First-principles data

We ran WC on the (100) face of MoNb (space group P4/nmm) (6.8 Å thick layer) (remark: doubtful: it includes the strain energy of another functional's geometry) and found that its surface energy is 2.86 J/m2. When the (010) face of silver(II) fluoride (space group Pbcn) (5.3 Å thick layer) is calculated with AM05, the electron affinity (EA) is 7.10 eV.